DFT results

crystal  space group  functional  ΔH$_f$ [eV per atom]
PtNi3SiGe3  Pm  PET-OMat-S (machine-learned potential)  -0.37